Compound, Case, Theory, Remark, Result
the reaction WCl6* → WCl5* + Cl* on Si-terminated tetragonal WSi2(112) precovered with 18.5 W per nm², 1.24 nm² cell, harmonic transition-state theory on RPBE//rev-vdW-DF2, "an adsorbed state may be short-lived; it may split as it lands; the layer is metastable; only an estimate, as no saddle converged", "base-10 logarithm of the forward reaction rate constant in s⁻¹ at 200 °C 11.5; base-10 logarithm of the forward reaction rate constant in s⁻¹ at 300 °C 11.6; base-10 logarithm of the forward reaction rate constant in s⁻¹ at 400 °C 11.7; log₁₀(k_−1/s⁻¹), reverse step, per site with θ = 1 for each reacting adsorbate, T = 300 °C -24.3"
interstitial O near the a-Al2O3/a-InGaZnO4 interface, "located 1.5 Å from interface 2 within a-InGaZnO4, at q = 0 bonded to 1 Al + 1 O, at q = -2 bonded to 1 Al + 2 In", DFT-HSE06, one site in one model, "total spin moment in charge state -2 0.00 μ_B; distance from the O atom to its nearest bonded neighbor, Al, in the -2 charge state 1.846 angstrom; IAO partial charge on O (charge state -2) -0.88 e"
SiO2/4H-SiC(1-100) stack, Si atom (bonded to 3 C at 1.94 to 1.96 Å; 0.0 Å from the defect's centre; 0.2 Å into the 4H-SiC from the interface) at a Si dangling bond (backed by three C) (charge -1; 0.2 Å into the 4H-SiC from the interface) in a stack, r2SCAN ΔSCF on HSE06 geometries, atoms' shifts narrowly missed their lab check; one small model of the interface; the frozen core made Si's shifts 12% too large in test molecules, ΔBE(Si 2p) vs. the interior average of defect-free 4H-SiC -2.38 eV
aqueous cleavage of the Si-O bond of Si(OH)3-OB(OH)3⁻ (a cluster model of borosilicate glass) by water (helped by NH3), "explicit solvation by 3 further H2O, 1 mol dm⁻³ etchant, by an associative mechanism", ωB97M-V/SMD//B3LYP-D4, this method missed its lab check, "Gibbs free energy of the reactant complex relative to the separated reactants at 25 °C 27.4 kJ/mol; activation free energy ΔG‡ from the isolated reactants to TS1 at 25 °C (H transfer with formation of the Si-O bond) 64.6 kJ/mol; ΔG of the first intermediate (adduct) vs. separated reactants at 25 °C 59.3 kJ/mol; G(INT2, adduct) − G(separated reactants) at 25 °C 44.6 kJ/mol; relative Gibbs energy of TS3 (Si-O scission, 25 °C, separated reactants = 0) 49.0 kJ/mol; ΔG of the product complex vs. separated reactants (25 °C) 21.6 kJ/mol"